| Formula | Space group | Case | Theory | WF [eV] |
|---|---|---|---|---|
| (101̄)-oriented Sc₄GeAs₂Se surface | P2/m | outermost layer Sc₂AsSe, subsurface Sc₂GeAs | r2SCAN | 3.7 |
| (103)-oriented PtMgLaGe₂ surface | I4̄m2 | outermost layer Mg, subsurface Ge | r2SCAN | 3.5 |